First-principles data

1. loss of one H atom from adsorbed CCHCHCHCHC to the Ru(0001) surface, leaving CCHCHCCHC* and H*: harmonic transition-state theory on rev-vdW-DF2 (remark: this method missed its lab check on barriers) 200 °C forward rate constant, log10(k/s⁻¹) 9.2, 300 °C forward rate constant, log10(k/s⁻¹) 9.9, 400 °C forward rate constant, log10(k/s⁻¹) 10.4, log10 of the reverse rate coefficient in s⁻¹ per surface site at 300 °C, for unit coverages of the reacting species 5.7
2. F⁻ attack on SiH(OSiH₃)₂–OSiH₃ (molecular model of hydrogen silsesquioxane) in water with cleavage of the Si–O bond, 3 additional explicit water molecules, 1 M etchant, associative mechanism: ωB97M-V/SMD//B3LYP-D4 (remark: this method missed its lab check) gas-phase electronic contribution to ΔG‡ at 25 °C -84.5 kJ mol⁻¹, implicit solvation term in ΔG‡ (25 °C) 72.4 kJ mol⁻¹, ZPE contribution to ΔG‡ at 25 °C 13.1 kJ mol⁻¹, thermal enthalpy contribution to the Gibbs free energy of activation at 25 °C -5.9 kJ mol⁻¹, entropic contribution (−TΔS‡) to the Gibbs free energy of activation at 25 °C 72.2 kJ mol⁻¹
3. gaseous AlCl3(CO)⁺, doublet, cation of: carbonyltrichloroaluminium: ωB97X-D3(BJ) minimum Al–Cl distance between central atom and ligand 2.025 Å, maximum centre-to-ligand Al–Cl distance 2.149 Å, distance between the aluminum and carbon atoms 2.146 Å, minimum C-Al-Cl angle 103 deg, largest ∠C–Al–Cl 105 deg, smallest angle between two Al–Cl bonds at the same Al atom 77 deg
4. F/Si(100)-(2×1) with F-Si-Si-F dimers, etch step (*Ge)2(*SiF)SiF + HF(g) → (*Ge)(*SiF)SiF2 + *GeH (HF breaking the Si-Ge back bond; Ge in place of two of the site's Si neighbours), in-plane cell area of 1.18 nm²: r²SCAN+rVV10 (remark: not checked against measurements) energy of adsorption before reaction (negative = favourable) -0.41 eV, energy of reaction (infinitely separated reactants to product) -0.70 eV
5. a-Ta₂O₅ with an OH site density of 4.7 sites/nm², reaction MoCl5 → MoCl4* + Cl* at a full inhibitor layer of butanethiol (bound by BuSH + OH* → C4H9S* + H2O; 3.1 per nm²), supercell area of 1.27 nm²: HSE06-D3(BJ)//r²SCAN+rVV10 (remark: not checked against measurements; an unconfirmed saddle; one patch of a glass that a learned potential made; other bonds change too; the slab has a lower form) transition-state level, with the zero of energy at the separated reactants -0.97 eV
6. an isolated pair of neutral Sr and Ba atoms, lowest electronic state found, classical scattering by the repulsive part of the potential, by centre-of-mass energy: scalar-relativistic Hartree-Fock (remark: not checked against measurements) momentum-transfer cross section at 100 eV 6.32 Å², momentum-transfer cross section at 300 eV 3.73 Å², momentum-transfer cross section at 1000 eV 1.93 Å², momentum-transfer cross section at 3000 eV 1.02 Å²
7. MoS₂ (4 ML, layer sequence AbA BcB AbA BcB), site letters run upward, anions uppercase, external field D/ε0 measured along the upward normal, nuclei fixed, step = V_above − V_below in vacuum once the external field's own potential is taken out: DFT-LDA (remark: not checked against measurements) dipole potential step at E_ext = -2 V/nm -4252.5 mV, dipole potential step at E_ext = -1 V/nm -2168.4 mV, dipole potential step at E_ext = -0.4 V/nm -918.3 mV, dipole potential step at E_ext = 0 V/nm -84.9 mV, dipole potential step at E_ext = 0.4 V/nm 748.6 mV, dipole potential step at E_ext = 1 V/nm 1998.5 mV
8. a-GaZnO (Ga:Zn = 1:1), O atom (bonded to 2 Ga and 1 Zn; 3.49 Å from the defect) at interstitial H (charge -1; as a hydroxyl; nearest metals Zn at 2.3 Å, Ga at 2.3 Å, Ga at 2.5 Å, Ga at 3.2 Å and Zn at 3.3 Å): LAK on r²SCAN geometries (remark: such values missed their lab check; a learned potential made the glass; it may ionize in a larger cell; metals trap two of the electrons, and in HSE06 such forms are almost never as stable as charge +1; includes a lasting rearrangement of the glass) C_Q (e²qQ/h) of ¹⁷O 4.58 MHz
9. perovskite polymorph of LaScO₃, coherently strained (001) film, biaxial ε_∥ = +3%, P21/m symmetry, referred to pseudocubic axes with b ≥ a: DFT (PBEsol) (remark: not checked against measurements) lattice parameter a 4.148 Å, cell length b 4.148 Å, unit-cell dimension c 3.944 Å, volume per formula unit 67.83 Å³, average bond angle at the anions bridging octahedra 147.3 deg, max(abs(α − 90°), abs(β − 90°), abs(γ − 90°)) 1.5 deg
10. cobalt monosilicide in P2₁3, hydrogen displaced off-center from the cobalt lattice site: r2SCAN meta-GGA (remark: not checked against measurements) defect formation energy relative to the lowest-energy H site at the Co-rich limit where a native defect becomes spontaneous 1.74 eV, defect formation energy relative to the lowest-energy H site at the Si-rich limit where a native defect becomes spontaneous 0.00 eV, formation energy relative to the most stable H site, at the midpoint of the chemical potential range 0.55 eV
11. an adlayer of atomic Si on Ni/Si-terminated NiSi(111), 1.16 nm² cell: rev-vdW-DF2 (remark: at best metastable in rev-vdW-DF2) Φ(θ = 13.8 nm⁻²) 4.37 eV, average net Bader charge on each adsorbate at 13.8 nm^-2 0.06 e, Φ(θ = 15.5 nm⁻²) 4.37 eV, average net Bader charge on each adsorbate at 15.5 nm^-2 0.05 e
12. germanium in Fd-3m, under uniaxial tension along [211], all other stress components relaxed: HSE06 on r²SCAN geometries (remark: on a coarse k-mesh that may miss the band edges) energy gap E_g at the strain of maximum r2SCAN stress 0.00 eV